{"compound": "NaAcS2", "space_group": "I41/amd", "method": "r2SCAN+rVV10", "mass per unit volume [g/cm3]": 4.79, "energy relative to competing phases [meV/atom]": -12, "E_coh per atom [eV/atom]": 4.89}